DFT results

A surface Ru atom (bonded to 9 Ru, and to Si of the adsorbate; 1.2 Å below the adsorbate-free surface's top heavy atom) beside intact adsorbed SiCl2 on Ru(0001)-p(2×2)-O (θ = 1/4, hcp sites) (surface coverage 0.99 nm⁻²) was studied in r²SCAN on r²SCAN+rVV10 geometries (remark: a bond of the surface opens), where its ground-state partial charge on Ru from Bader analysis equals -0.33 e and its Bader charge on core-ionised Ru, counting the hole's positive charge equals -0.63 e.